DFT results

Task: estimate the DD-PBE0 on HSE06 geometries result for a P(Si)-Zr(Si) pair in α-quartz silicon(IV) oxide (charge 0, spin 1/2, about C1 symmetry, nucleus: Zr with 5 O at 1.92 to 2.76 Å, part of the defect, 3.15 Å from the atom with the most spin) (remark: this charge is never the stable one; the isotropic part is numerically unsure by about 3 MHz; the isotropic part lacks core polarization).
Answer: ⁹¹Zr Fermi contact term A_iso -1.46 MHz